{"compound": "normal-density SiO2 continuous random network generated by bond switching", "system": "reaction Si-O + H2O → Si-OH + H-O of one molecule with one Si-O bond, product of attack on a representative 1.6 Å Si–O bond, attacked Si initially coordinated by 4 O, leaving O by 2 Si at 156° to that bond", "method": "r2SCAN+rVV10", "remark": "the glass is a bond-switching model", "Si–O distance for the scissile bond (attacked to departing atom) [Å]": 2.84, "Si–O distance (attacked atom to the molecule's O) [Å]": 1.65, "distance d(O–H) between the molecule's O and the H being transferred [Å]": 3.37, "interatomic distance between the departing O and the migrating H [Å]": 0.96}
{"compound": "porous organosilicate glass (SiCOH) with a CH3:Si ratio of 2:3 (Si27C18O45H54 model)", "system": "reaction Si-O + HCl → Si-Cl + H-O of one molecule with one Si-O bond, state: reactant complex, site: one bond picked for low E_TS, r = 1.64 Å, attacked Si coordination: 3 O + 1 C, leaving O coordination: 2 Si at 133° to the bond", "method": "r2SCAN+rVV10", "remark": "the glass is a bond-switching model", "Si–O distance for the scissile bond (attacked to departing atom) [Å]": 1.65, "Si–Cl distance (attacked atom to the molecule's Cl) [Å]": 4.18, "distance d(Cl–H) between the molecule's Cl and the H being transferred [Å]": 1.30, "interatomic distance between the departing O and the migrating H [Å]": 1.87}
{"compound": "organosilicate glass (SiCOH) with 25% of its bridges as Si-CH2-Si (Si32C16O48H32 model)", "system": "reaction Si-O + H2O → Si-OH + H-O of one molecule with one Si-O bond, in the final state after cleaving one typical 1.64 Å bond of a 131° Si–O–Si bridge, attacked Si center with 2 O and 2 C ligands, leaving O linked to 2 Si", "method": "r2SCAN+rVV10", "remark": "the glass is a bond-switching model", "Si–O distance for the scissile bond (attacked to departing atom) [Å]": 3.08, "Si–O distance (attacked atom to the molecule's O) [Å]": 1.65, "distance d(O–H) between the molecule's O and the H being transferred [Å]": 3.39, "interatomic distance between the departing O and the migrating H [Å]": 0.97}
{"compound": "SiO2 (amorphous, Si:OH = 6:1, model formula Si36O75H6)", "system": "reaction Si-O + NH3 → Si-NH2 + H-O of one molecule with one Si-O bond, product of attack on a representative 1.61 Å Si–O bond, attacked Si initially coordinated by 4 O, leaving O by 2 Si at 134° to that bond", "method": "r2SCAN+rVV10", "remark": "the glass is a bond-switching model", "Si–O distance for the scissile bond (attacked to departing atom) [Å]": 3.76, "Si–N distance (attacked atom to the molecule's N) [Å]": 1.67, "distance d(N–H) between the molecule's N and the H being transferred [Å]": 3.09, "interatomic distance between the departing O and the migrating H [Å]": 0.97}